DFT results

orthorhombic Au4SnGeSb2 (space group Imma)
functional: DFT (PBEsol)
formation energy from the elements: -0.04 eV/atom

TiNb4 (space group C2/m), (100) surface, 13.4 Å film
functional: N12
calculated energy gap: 0.00 eV